{"compound": "solution-phase exchange [TeO(HO₂)(OH)₄]⁻ + H₂O₂ ⇄ [TeO(HO₂)₂(OH)₃]⁻ + H₂O (solvent: water)", "system": "ligand, in any protonation state: peroxide", "method": "PBE0-D3(BJ)/SMD//B3LYP-D4 with no outer waters", "remark": "not checked against measurements, and ωB97M-V/SMD's mean absolute error on binding constants is 8.1 log units", "log K at 25 °C": 0.0}
{"compound": "the aqueous equilibrium [TiO(OH)4]²⁻ + C2H5NO2 ⇌ [TiO(C2H4NO2)(OH)3(H2O)]²⁻", "system": "ligand, in any protonation state: glycinate", "method": "ωB97M-V/C-PCM//B3LYP-D4 with no outer waters", "remark": "not checked against measurements, and ωB97M-V/SMD's mean absolute error on binding constants is 8.1 log units", "log K at 25 °C": 6.3}
{"compound": "[Hf(OH)₆]²⁻ + C₂H₄O₂ ⇌ [Hf(C₂H₃O₂)(OH)₅]²⁻ + H₂O in water", "system": "ligand, in any protonation state: acetate", "method": "DLPNO-CCSD(T)/CBS//B3LYP-D4 plus ωB97M-V/SMD solvation with no outer waters", "remark": "not checked against measurements, and ωB97M-V/SMD's mean absolute error on binding constants is 8.1 log units", "log K at 25 °C": 5.9}
{"compound": "addition of H⁺ and Cl⁻ to neutral [MoOCl₂(H₂O)₃] in water to form [MoCl₃(OH)(H₂O)₂] with elimination of H₂O", "method": "PBE0-D3(BJ)/SMD//B3LYP-D4 with no outer waters and a literature proton hydration energy", "remark": "not checked against measurements, and ωB97M-V/SMD's mean absolute error on binding constants is 8.1 log units", "log K at 25 °C": 9.5}
{"compound": "substitution step from [Ge(OH)₄] + C₂H₄O₃ to [Ge(C₂H₂O₃)(OH)₂(H₂O)] + H₂O in water", "system": "ligand, in any protonation state: glycolate", "method": "PBE0-D3(BJ)/SMD//B3LYP-D4 with 12 explicit outer waters", "remark": "not checked against measurements, and ωB97M-V/SMD's mean absolute error on binding constants is 1.8 log units", "log K at 25 °C": 3.4}
{"compound": "the aqueous equilibrium [MoO2(PO4)(OH)(H2O)]²⁻ + H3PO4 ⇌ [MoO2(HPO4)(H2PO4)(OH)(H2O)]²⁻", "system": "ligand, in any protonation state: phosphate", "method": "r2SCAN-D4/SMD//B3LYP-D4 with 12 explicit outer waters", "remark": "not checked against measurements, and ωB97M-V/SMD's mean absolute error on binding constants is 1.8 log units", "log K at 25 °C": 1.4}
{"compound": "substitution step from [Ti(OH)₄(H₂O)₂] + H₃PO₄ to [TiO(HPO₄)(H₂O)₄] + H₂O in water", "system": "ligand, in any protonation state: phosphate", "method": "ωB97M-V/SMD//B3LYP-D4 with no outer waters", "remark": "not checked against measurements, and ωB97M-V/SMD's mean absolute error on binding constants is 8.1 log units", "log K at 25 °C": 6.8, "ΔrG⦵(25 °C) [kJ mol⁻¹]": -38.8}
{"compound": "the aqueous equilibrium [NbO(OH)3(H2O)2] + HF ⇌ [NbOF(OH)2(H2O)2] + H2O", "method": "PBE0-D3(BJ)/SMD//B3LYP-D4 with 12 explicit outer waters", "remark": "not checked against measurements, and ωB97M-V/SMD's mean absolute error on binding constants is 1.8 log units", "log K at 25 °C": 7.1}
{"compound": "aqueous equilibrium [Zr(OH)4(H2O)2] + H2NSO3⁻ + H⁺ ⇌ [Zr(H2NSO3)(OH)3(H2O)3]", "system": "ligand, in any protonation state: sulfamate", "method": "ωB97M-V/C-PCM//B3LYP-D4 with no outer waters and a literature proton hydration energy", "remark": "not checked against measurements, and ωB97M-V/SMD's mean absolute error on binding constants is 8.1 log units", "log K at 25 °C": 2.0}
{"compound": "[SiO₂(OH)₂]²⁻ + C₂H₄O₃ ⇌ [SiO(C₂H₂O₃)(OH)₂]²⁻ + H₂O in water", "system": "ligand, in any protonation state: glycolate", "method": "ωB97M-V/SMD//B3LYP-D4 with no outer waters", "remark": "not checked against measurements, and ωB97M-V/SMD's mean absolute error on binding constants is 8.1 log units", "log K at 25 °C": 15.1, "ΔrG⦵(25 °C) [kJ mol⁻¹]": -85.9}
{"compound": "solution-phase exchange [Sb(HO₂)₂(OH)₄]⁻ + H₂O₂ ⇄ [Sb(HO₂)₃(OH)₃]⁻ + H₂O (solvent: water)", "system": "ligand, in any protonation state: peroxide", "method": "r2SCAN-D4/SMD//B3LYP-D4 with no outer waters", "remark": "not checked against measurements, and ωB97M-V/SMD's mean absolute error on binding constants is 8.1 log units", "log K at 25 °C": -1.0}
{"compound": "substitution step from [As(OH)₃] + C₂H₅NO₂ to [As(C₂H₄NO₂)(OH)₂] + H₂O in water", "system": "ligand, in any protonation state: glycinate", "method": "ωB97M-V/SMD//B3LYP-D4 with 12 explicit outer waters", "remark": "not checked against measurements, and ωB97M-V/SMD's mean absolute error on binding constants is 1.8 log units; a structure keeps a stray imaginary mode", "log K at 25 °C": -5.5, "ΔrG⦵(25 °C) [kJ mol⁻¹]": 31.1}
{"compound": "the aqueous equilibrium [VOF(OH)(H2O)3]⁺ + HF ⇌ [VOF2(H2O)3]⁺ + H2O", "method": "ωB97M-V/SMD//B3LYP-D4 with 12 explicit outer waters plus a DLPNO-CCSD(T) correction found without them", "remark": "not checked against measurements, and ωB97M-V/SMD's mean absolute error on binding constants is 1.8 log units", "log K at 25 °C": 1.0}
{"compound": "the aqueous equilibrium [TaO(OH)3(H2O)2] + HSO4⁻ + H⁺ ⇌ [Ta(SO4)(OH)3(H2O)2] + H2O", "system": "ligand, in any protonation state: sulfate", "method": "DLPNO-CCSD(T)/CBS//B3LYP-D4 plus ωB97M-V/SMD solvation with no outer waters and a literature proton hydration energy", "remark": "not checked against measurements, and ωB97M-V/SMD's mean absolute error on binding constants is 8.1 log units", "log K at 25 °C": 3.7}
{"compound": "the aqueous equilibrium [Sn(OH)4(H2O)2] + Cl⁻ + H⁺ ⇌ [SnCl(OH)3(H2O)2] + H2O", "method": "DLPNO-CCSD(T)/CBS//B3LYP-D4 plus ωB97M-V/SMD solvation with no outer waters and a literature proton hydration energy", "remark": "not checked against measurements, and ωB97M-V/SMD's mean absolute error on binding constants is 8.1 log units", "log K at 25 °C": 12.5}
{"compound": "the aqueous equilibrium [MoO4]²⁻ + C2H5NO2 ⇌ [MoO3(C2H4NO2)(OH)]²⁻", "system": "ligand, in any protonation state: glycinate", "method": "r2SCAN-D4/SMD//B3LYP-D4 with 12 explicit outer waters", "remark": "not checked against measurements, and ωB97M-V/SMD's mean absolute error on binding constants is 1.8 log units", "log K at 25 °C": -8.8}
{"compound": "substitution step from [Sb(OH)₃] + C₆H₆O₂ to [Sb(C₆H₄O₂)(OH)(H₂O)] + H₂O in water", "system": "ligand, in any protonation state: catecholate", "method": "ωB97M-V/SMD//B3LYP-D4 with 12 explicit outer waters", "remark": "not checked against measurements, and ωB97M-V/SMD's mean absolute error on binding constants is 1.8 log units", "log K at 25 °C": 2.8, "ΔrG⦵(25 °C) [kJ mol⁻¹]": -15.9}
{"compound": "aqueous equilibrium [B(OH)4]⁻ + C2H2O4 ⇌ [B(C2O4)(OH)2]⁻ + 2 H2O", "system": "ligand, in any protonation state: oxalate", "method": "DLPNO-CCSD(T)/CBS//B3LYP-D4 plus ωB97M-V/SMD solvation with no outer waters", "remark": "not checked against measurements, and ωB97M-V/SMD's mean absolute error on binding constants is 8.1 log units", "log K at 25 °C": 16.0}
{"compound": "the aqueous equilibrium [Ti(OH)4(H2O)2] + CH3O3S⁻ + H⁺ ⇌ [Ti(CH3O3S)(OH)3(H2O)2] + H2O", "system": "ligand, in any protonation state: methanesulfonate", "method": "ωB97M-V/SMD//B3LYP-D4 with 12 explicit outer waters", "remark": "not checked against measurements, and ωB97M-V/SMD's mean absolute error on binding constants is 1.8 log units", "log K at 25 °C": 6.9, "ΔrG⦵(25 °C) [kJ mol⁻¹]": -39.7}
{"compound": "the aqueous equilibrium [TiO(HPO4)(H2O)4] + H3PO4 ⇌ [TiO(H2PO4)2(H2O)3] + H2O", "system": "ligand, in any protonation state: phosphate", "method": "LC-ωPBE-D3(BJ)/SMD//B3LYP-D4 with no outer waters", "remark": "not checked against measurements, and ωB97M-V/SMD's mean absolute error on binding constants is 8.1 log units", "log K at 25 °C": 10.0}
{"compound": "[Sb(OH)₃](aq) + C₄H₆O₆ ⇌ [Sb(C₄H₄O₆)(OH)(H₂O)₂](aq)", "system": "ligand, in any protonation state: L-tartrate", "method": "r2SCAN-D4/SMD//B3LYP-D4 with 12 explicit outer waters", "remark": "not checked against measurements, and ωB97M-V/SMD's mean absolute error on binding constants is 1.8 log units", "log K at 25 °C": 4.4}
{"compound": "aqueous conversion of Zr(OH)₄(H₂O)₂, H₂PO₂⁻ and H⁺ into Zr(H₂PO₂)(OH)₃(H₂O)₂ plus H₂O", "system": "ligand, in any protonation state: hypophosphite", "method": "ωB97M-V/C-PCM//B3LYP-D4 with no outer waters and a literature proton hydration energy", "remark": "not checked against measurements, and ωB97M-V/SMD's mean absolute error on binding constants is 8.1 log units", "log K at 25 °C": 13.9}
{"compound": "reaction [Ti(OH)₄(H₂O)₂] + C₇H₅NO₄ ⇌ [TiO(C₇H₃NO₄)(H₂O)₃] + 2 H₂O in aqueous solution", "system": "ligand, in any protonation state: dipicolinate", "method": "PBE0-D3(BJ)/SMD//B3LYP-D4 with 12 explicit outer waters", "remark": "not checked against measurements, and ωB97M-V/SMD's mean absolute error on binding constants is 1.8 log units", "log K at 25 °C": 15.7}
{"compound": "addition of H⁺ and Cl⁻ to neutral [MoO₂Cl(OH)(H₂O)₂] in water to form [MoO₂Cl₂(H₂O)₂] with elimination of H₂O", "method": "DLPNO-CCSD(T)/CBS//B3LYP-D4 plus ωB97M-V/SMD solvation with no outer waters and a literature proton hydration energy", "remark": "not checked against measurements, and ωB97M-V/SMD's mean absolute error on binding constants is 8.1 log units", "log K at 25 °C": 7.6}